| crystal | space group | case | theory | remark | result |
|---|---|---|---|---|---|
| hexagonal aluminum nitride | P63mc, hexagonal | cleavage fracture on (11-20) planes, wurtzite structure, cut between atomic planes 1.55 Å apart, with Al and N outermost on both sides | r2SCAN | on a k-mesh that may miss the band edges | calculated band gap at a rigid opening of 0.15 Å 4.82 eV; calculated band gap at a rigid opening of 0.3 Å 4.68 eV; calculated band gap at a rigid opening of 0.45 Å 4.50 eV; calculated band gap at a rigid opening of 0.51 Å 4.42 eV; calculated band gap at a rigid opening of 0.6 Å 4.29 eV; calculated band gap at a rigid opening of 0.8 Å 3.98 eV |
| reaction CH3C(O)OOH + Si(OH)(SiH3)2(SnH3) → CH3COOH + Si(OH)(SiH3)(SnH3)(OSiH3) in aqueous solution | - | undissociated molecules at 1 mol/L in pure water, no explicit solvent | PBE0-D3(BJ)/SMD//B3LYP-D4 | checked against only a few measurements | reaction Gibbs energy ΔrG at 25 °C -487.8 kJ mol⁻¹ |
| diamond cubic silicon | - | Ru at an interstitial site (Ru_i), charge -1, spin 1/2, about D2d symmetry, nucleus: Si with 4 Si at 2.35 to 2.36 Å, 5.94 Å from the atom with the most spin, mean of 4 alike | r2SCAN on HSE06 geometries | the isotropic part lacks core polarization | isotropic ²⁹Si hyperfine parameter A_iso 5.07 MHz; ²⁹Si dipolar hyperfine coupling T (A∥ = a_iso + 2T) -0.29 MHz |
| BF3⁻ + H2O channel of dissociative attachment to BF3(OH2) in the gas phase | - | - | CCSD(T)//ωB97X-D3(BJ) | not checked against measurements | thermochemical reaction threshold ΔE(0 K) 0.92 eV |
| clean W(110) surface | - | reaction C3H9Si* + H2O → C3H10OSi + H* at a full inhibitor layer of chlorotrimethylsilane (bound by SiMe3Cl → SiC3H9* + Cl*; 2.0 per nm²), 1.48 nm² cell | r2SCAN+rVV10 | this method missed its lab check on layers' densities and losses | energy of the adsorbed products relative to the separated reactants -1.40 eV; E(separated products) − E(separated reactants) -0.21 eV; E_des of the gaseous product 1.19 eV |
| hexagonal gallium nitride | - | pair made of H at an interstitial site and a vacant Ga site (H_i–Va_Ga), charge -1, spin 1/2, about C1 symmetry, nucleus: N with 3 Ga at 1.93 to 1.94 Å, with the most spin | PBEsol on HSE06 geometries | - | isotropic ¹⁴N hfcc 21.9 MHz; dipolar hyperfine coupling T of ¹⁴N (A∥ = A_iso + 2T) 27.4 MHz; ¹⁴N quadrupole coupling constant e²qQ/h 2.20 MHz; N↑ − N↓ in the atom's Voronoi cell 0.601 electrons |
| Ni adatom on Al/Ni-terminated D513 Ni2Al3(11-20) | - | ideal cut | r2SCAN + transition-state theory with r2SCAN vibrations | this method missed its lab check on pure metals' adatoms; uses lower magnetic states in which it wasn't relaxed; this ideal face wouldn't be stable in equilibrium | decimal logarithm of the defect diffusivity in cm²/s for surface migration along [001] at 300 °C -21.7; lg(δD) for surface mass transport parallel to [001], δD in cm³/s, T = 100 °C, stoichiometric crystal -44.6; lg(δD) for surface mass transport parallel to [001], δD in cm³/s, T = 300 °C, stoichiometric crystal -32.3; lg(δD) for surface mass transport parallel to [001], δD in cm³/s, T = 400 °C, stoichiometric crystal -28.9 |
| Ti(N(CH3)2)* → Ti* + N(CH3)2* over the N/Ti-terminated TiN (100) surface | - | - | rev-vdW-DF2 | this method missed its lab check; an earlier saddle may be higher | ETS − EIS, with the adsorbed reactant as initial state 1.35 eV |
| zinc-blende aluminum arsenide | - | Sn incorporated on the As sublattice (SnAs) | r2SCAN | the spin is unsure | unpaired-spin count for q = +2 1; unpaired-spin count for q = 0 1; unpaired-spin count for q = -1 0.0; on-site magnetic moment of Sn in the +2 charge state, integrated over the PAW sphere 0.26 μ_B; on-site magnetic moment of Sn in the 0 charge state, integrated over the PAW sphere 0.22 μ_B |
| gas-phase ion-pair formation e⁻ + ZnEtI → ZnI⁻ + C2H5⁺ + e⁻ | - | - | PBE0-D3(BJ)//ωB97X-D3(BJ) | not checked against measurements | thermochemical reaction threshold ΔE(0 K) 8.61 eV |
| bare rutile SnO2(110) | - | reaction MoO2Cl2 → MoO2Cl* + Cl* (dissociative adsorption), 1.29 nm² cell | RPBE//r2SCAN+rVV10 | not checked against measurements; sensitive to the slab's thickness | pre-reaction adsorption energy, negative when bound -0.48 eV; ΔE_rxn from the separated reactants to the product -0.77 eV; energy change from the separated reactants to the product, at the best site located -0.92 eV |
| substitutional N on the O site in amorphous In-Ga-O (In:Ga = 1:2) | - | at an O site originally bonded to Ga at 1.89 Å, Ga at 2.10 Å, In at 2.21 Å, In at 2.24 Å | r2SCAN | a learned potential made the glass; not checked against measurements, and a related check on crystals missed; the RPA puts such levels lower in energy; one site in one model | (-1/+1) transition level below the conduction band 0.65 eV |
| B4 zinc oxide | - | pair made of a vacant Zn site and N incorporated on the O sublattice (VZn–NO), charge 0, spin 1/2, about C1 symmetry, nucleus: Zn with 4 O at 1.93 to 2.07 Å, 2.9 Å from the atom with the most spin | r2SCAN on HSE06 geometries | this charge is never the stable one | CQ(⁶⁷Zn) 23.7 MHz; N↑ − N↓ in the atom's Voronoi cell 0.003 electrons |
| clean Cu(111) surface | - | tetrakis(dimethylamido)hafnium adsorbed on a full inhibitor layer of 1-octanethiol (bound by OctSH → C8H17S* + ½ H2; 6.1 per nm²), less one molecule per cell,, 1.48 nm² cell | transition-state theory on optB88-vdW//r2SCAN+rVV10 | not checked against measurements; with estimated vibrations | common logarithm of k_des in s⁻¹ for the molecularly adsorbed species leaving intact at 150 °C 10.6; common logarithm of k_des in s⁻¹ for the molecularly adsorbed species leaving intact at 250 °C 12.3 |
| HF(a) → F(a) + H(a) dissociation step on the Mo(111) facet | - | - | r2SCAN+rVV10//rev-vdW-DF2 | the same calculation in rev-vdW-DF2 missed its lab check | ETS − EIS, with the adsorbed reactant as initial state 0.11 eV; ETS − E(gas-phase reactant) -0.53 eV |
| boron–zirconium neutral-atom pair in isolation | - | lowest electronic state found, spin-unrestricted | scalar-relativistic CCSD(T) | unlike r2SCAN's | number of excess majority-spin electrons at a distance of 0.35 Å 1; number of excess majority-spin electrons at a distance of 1.8 Å 1 |